DFT results

Crystal, System, Theory, Remark, Transition-state energy E_TS referenced to the isolated neutral passivated dangling bond and H₂O(g) [eV]
a Ge dangling bond (backed by two Ge and one O) near the interface of GeO2 on Ge(001), "0.9 Å into the Ge from interface 1, total charge 0, reaction: Ge-H + H2O → Ge-OH + H2", HSE06, "one path at one site in one model; an end point may not be fully relaxed; more than one step, with one saddle converged; not checked against measurements", 1.48
near-interface Si dangling bond with two C and one N back-bonds at nitrided SiO₂ on 4H-SiC(11-20), "0.6 Å into the 4H-SiC from interface 1, total charge 0, reaction: Si-F + H2O → Si-OH + HF", HSE06, "one path at one site in one model; an end point may not be fully relaxed; more than one step, with one saddle converged; not checked against measurements", 1.74
a Ga dangling bond (backed by two As and one O) near the interface of Al2O3 on cation-terminated In0.5Ga0.5As(001), "0.5 Å into the In0.5Ga0.5As from interface 2, the lower cation-terminated (001) face of In0.5Ga0.5As against Al2O3, total charge 0, reaction: Ga-H + H2O → Ga-OH + H2", HSE06, "one path at one site in one model; an end point may not be fully relaxed; more than one step, with one saddle converged; not checked against measurements", 0.53
a Si dangling bond (backed by three Si) near the interface of Al2O3 on Si(001), "0.9 Å into the Si from interface 1, the upper (001) face of Si against Al2O3, total charge 0, reaction: Si-H + H2O → Si-OH + H2", r²SCAN, one path at one site in one model; a route with other bond changes is lower; not checked against measurements, 1.71